DFT results

We ran HSE on O vacancy close to the Ge(001)/GeO2 interface (2-coordinated site (all Ge) in amorphous GeO2, 1.9 Å away from interface 1) (remark: one site in one model; shallow levels aren't counted) and found that its stable charge across the gap of Ge is 0.00 e.
When O vacancy close to the Ge(001)/SiO2 interface (at a depth of 0.7 Å in amorphous SiO2 from interface 2, with 1 Ge and 1 Si nearest neighbors) is calculated with TASK (remark: one site in one model; shallow levels aren't counted), the stable charge across the gap of Ge is 0.00 e.
When interstitial H near the Al2O3/Ge(001) interface (4.6 Å into the amorphous Al2O3 from interface 1, the upper (001) face of Ge against Al2O3, bonded to 1 O at charge +1, bonded to 2 Al at charge -1) is calculated with TASK (remark: one site in one model; shallow levels aren't counted; includes a wider rearrangement of the stack), the stable charge across the gap of Ge is 1 e.